DFT results

According to vdW-DF-cx, Zr$_2$AlC in R$\bar{3}$m has a density of states within about 0.2 eV of the Fermi level of 0.359 states/eV per atom and a mean Fermi velocity of 4.520 10⁵ m/s.
According to PBEsol, a VRh$_3$(0001) slab in P6$_3$/mmc (8.5 Å thick film) has a density of states within about 0.2 eV of the Fermi level of 1.147 states/eV per atom.
According to HSE06, a thin film exposing the (001) face of Sc$_6$Ag$_5$Sn (slab thickness ca. 7 Å, Miller indices {110} in the underlying cubic lattice, Cu substitution at the outermost Ag positions) (remark: doubtful) has a density of states within about 0.2 eV of the Fermi level of 0.785 states/eV per atom.
According to r²SCAN, an YAgAl(11$\bar{2}$0) slab in P$\bar{6}$m2 (11.4 Å thick film) (remark: doubtful: the cells may differ in a second way, such as a distortion that only some of them made, so their differences needn't come from the stated change) has a density of states within about 0.2 eV of the Fermi level of 0.651 states/eV per atom.
According to r2SCAN+SOC, an Y$_2$RhSn(010) slab in P2$_1$/m (5.8 Å thick film) has a density of states within about 0.2 eV of the Fermi level of 0.597 states/eV per atom.
At the PBEsol level, a Sc$_4$AgCu(110) slab in P4/mmm (4.6 Å thick film) shows a density of states within about 0.2 eV of the Fermi level of 1.160 states/eV per atom and a largest spin moment on one atom of 0.000 μB.
According to r²SCAN, NbCo$_3$ in Pmmn has a density of states within about 0.2 eV of the Fermi level of 0.919 states/eV per atom, a spin polarisation near the Fermi level of -49.11 % and a largest spin moment on one atom of 1.025 μB.
According to r²SCAN, a W$_3$GaAl$_3$Ge$_2$(001) slab in C2 (13.3 Å thick film) has a density of states within about 0.2 eV of the Fermi level of 0.406 states/eV per atom.
At the r²SCAN level, a TiMoSn(110) slab in I4/mmm (6.7 Å thick film) shows a density of states within about 0.2 eV of the Fermi level of 0.988 states/eV per atom.
At the PBEsol level, Cu4MnSe4 in I-42m shows a density of states within about 0.2 eV of the Fermi level of 0.349 states/eV per atom, a spin polarisation near the Fermi level of 92.04 %, a shear modulus (Hill average) of 27.18 GPa, a Young's modulus (Hill average) of 72.77 GPa, an elastic constant C11 of 100.8 GPa and an elastic constant C12 of 58.55 GPa.
At the rVV10 level, a nanosheet of ZrNbTe$_4$ in C2/m (1L) shows a density of states within about 0.2 eV of the Fermi level of 0.626 states/eV per atom.
At the LDA level, a K$_2$PdNiH$_6$(11$\bar{2}$0) slab in P$\bar{3}$m1 (11.2 Å thick film) shows a density of states within about 0.2 eV of the Fermi level of 0.074 states/eV per atom.
At the PBEsol level, the (010) surface of WMoIrAg in Pmm2 (15.7 Å film) shows a density of states within about 0.2 eV of the Fermi level of 0.799 states/eV per atom.
According to HSE06, a thin film exposing the (010) face of Ru$_3$Ga$_2$Al (slab thickness ca. 13 Å, Miller indices {110} in the underlying cubic lattice, In substitution at the outermost Ga positions) has a density of states within about 0.2 eV of the Fermi level of 0.720 states/eV per atom.
According to r²SCAN, Mg2InN in P63/mmc has a density of states within about 0.2 eV of the Fermi level of 0.249 states/eV per atom.
At the LDA level, a (001) film of Ta3Mo (about 11 Å thick ({332} on the underlying cubic axes)) shows a density of states within about 0.2 eV of the Fermi level of 0.905 states/eV per atom.
According to PBEsol, a thin film exposing the (10$\bar{1}$0) face of Y$_3$CuAl$_5$ (thickness: approx. 12 Å, indexing: ordered cell, substitution: Lu for outermost Y) has a density of states within about 0.2 eV of the Fermi level of 0.474 states/eV per atom.
According to r2SCAN+SOC, Mg$_3$La$_3$Au$_2$In in P$\bar{6}$2m has a density of states within about 0.2 eV of the Fermi level of 0.708 states/eV per atom.
According to PBEsol, Mg$_2$Rh$_2$Al in P4/mbm has a density of states within about 0.2 eV of the Fermi level of 0.268 states/eV per atom, a shear modulus (Hill average) of 52.40 GPa, a Young's modulus (Hill average) of 136.4 GPa, an elastic constant C11 of 197.7 GPa, an elastic constant C12 of 130.2 GPa and an elastic constant C13 of 64.11 GPa.
At the HSE12s level, a VW$_4$Si$_3$(100) slab in I4/mcm (9.6 Å thick film) shows a density of states within about 0.2 eV of the Fermi level of 0.551 states/eV per atom.
According to PBEsol, a NbW$_4$Mo$_5$(110) slab in P4/mmm (8.9 Å thick film) has a density of states within about 0.2 eV of the Fermi level of 0.777 states/eV per atom.
According to HSE06, an ordered InAs$_{0.4}$Sb$_{0.6}$(100) slab in C2/m (11.9 Å thick film) (remark: doubtful: the cells may differ in a second way, such as a distortion that only some of them made, so their differences needn't come from the stated change) has a density of states within about 0.2 eV of the Fermi level of 0.268 states/eV per atom.
According to r²SCAN, an Y$_6$AsSe$_5$(010) slab in C2/m (6.0 Å thick film) (remark: doubtful) has a density of states within about 0.2 eV of the Fermi level of 0.512 states/eV per atom.
At the r²SCAN level, a La$_2$PdGa(110) slab in P4/mmm (7.7 Å thick film) (remark: doubtful) shows a density of states within about 0.2 eV of the Fermi level of 0.824 states/eV per atom.